Calculated properties

With PET-OMAD-S (machine-learned potential), we obtain for ordered Ta₀.₅Nb₁.₅Au₃ (space group Amm2, No. 38) a shear modulus (VRH average) of 54.76 GPa, a polycrystalline Young's modulus (Hill) of 148.9 GPa, a highest zone-center phonon frequency of the computed cell of 194.8 cm-1, a Nb₂Au₃–Ta₂Au₃ mixing energy (I4/mmm endmembers as reference) of -1.529 meV per atom, a ν (Hill average) of 0.360 and a longitudinal sound speed in the polycrystalline material of 3.940 km/s.

Calculations on Al₄PN₂Sb (space group P-4m2, No. 115) with LDA yield an electronic density of states near the Fermi level (within about 0.2 eV) of 0.209 states/eV per atom.

With PBEsol, we obtain for SrEuPt2Ge6 (space group Amm2) a longitudinal sound speed in the polycrystalline material of 4.021 km/s, a shear sound speed (polycrystalline) of 2.051 km/s and a Debye temperature from elastic constants of 252.4 K.

With PBEsol, we obtain for ordered PbS₀.₈Te₀.₂ (space group I-4m2, No. 119) an E_f of -0.3 eV/atom.

With PET-MAD-S 1.6 (machine-learned potential), we obtain for PbAg₂Se₂ (space group P-3m1, No. 164) a lowest zone-centre optic mode frequency (negative when imaginary) of 47.38 cm-1.

Calculations on TiP-type HfP (space group P63/mmc) with PBEsol yield an electronic density of states near the Fermi level (within about 0.2 eV) of 0.242 states/eV per atom.

With r²SCAN+D3(BJ)-ATM, we obtain for TiZrSn₂Bi₂ (space group P4mm, No. 99) a calculated bandgap of 0.0 eV.

With PBEsol, we obtain for Zr₃N₂ (space group R-3c, No. 167) an average volume per atom of 14 Å3/atom.

With r2SCAN, we obtain for TiCu₂Al (space group F-43m, No. 216) (remark: without LO-TO splitting) a highest Γ-point phonon frequency of 356 cm-1.

Calculations on AuCu₄ (space group I4/m, No. 87) with EAM (force field) yield a second-order elastic constant C44 of 41.50 GPa, a ν (Hill average) of 0.413, a longitudinal sound speed in the polycrystalline material of 3.329 km/s, a shear sound speed (polycrystalline) of 1.282 km/s and a Debye temperature from elastic constants of 184.4 K.

With WC, we obtain for TiNbAl₆ (space group C2/m, No. 12) a calculated bandgap of 0.0 eV.

With MS1, we obtain for TiAu2 (space group I4/mmm) (+2.4% uniaxial strain along [100]) a calculated bandgap of 0.0 eV.

Calculations on In5GaNP4As (space group R3) with HSE06 yield an electron effective mass of 0.07 m0.

With HSE06, we obtain for CdGaSn₂ (space group P4/mmm, No. 123) (remark: doubtful: it includes the strain energy of another functional's geometry) an E_f of 0.1 eV/atom.

With MS-B86bl, we obtain for Sr₂PdLiN (space group P4/mmm, No. 123) an average volume per atom of 22 Å3/atom.

Calculations on AcZn₂VN₄ (space group I-42m, No. 121) with r²SCAN+rVV10+SOC yield an E_f of -0.9 eV/atom.

Calculations on Sr₂Ir₂GaGe (space group P4mm, No. 99) with r2SCAN yield an a-axis lattice constant of 4.299 Å, a cell length c of 7.580 Å, a mass density of 8.323 g cm⁻³ and an average nearest-neighbor distance ⟨d_NN⟩ of 2.735 Å.

Calculations on Ta₂Pb (space group I4/mmm, No. 139) with PET-OMat-S (machine-learned potential) yield an E_f of 0.4 eV/atom.

Calculations on Na₃In₂GaO₆ (space group C2/m, No. 12) (keeping the Ag₃In₂GaO₆ lattice) with r2SCAN yield an average nearest-neighbor distance ⟨d_NN⟩ of 2.060 Å and an average Na-site bond length (2 nearest neighbors) of 2.072 Å.

Calculations on Ca₄TeSI₂ (space group P2/m, No. 10) with r²SCAN+SOC yield an electronic density of states near the Fermi level (within about 0.2 eV) of 0.441 states/eV per atom.

With PET-OMAD-S (machine-learned potential), we obtain for Zr₂S (space group P6₃/mmc, No. 194) an average volume per atom of 20 Å3/atom.

Calculations on HHgCl₃ (space group P-1, No. 2) with LDA yield an E_f of -0.7 eV/atom.

Calculations on Hg3ZnS2Se2 (space group Cmm2) with PET-OMAD-S (machine-learned potential) yield an average volume per atom of 25 Å3/atom.

Calculations on Mg₄HgZnTe₆ (space group P3m1, No. 156) with SevenNet-l3i5 (machine-learned potential) yield a shear modulus (VRH average) of 11.82 GPa, a polycrystalline Young's modulus (Hill) of 31.67 GPa, a second-order elastic constant C11 of 48.92 GPa, a second-order elastic constant C12 of 26.94 GPa, a second-order elastic constant C13 of 22.33 GPa and a second-order elastic constant C33 of 55.51 GPa.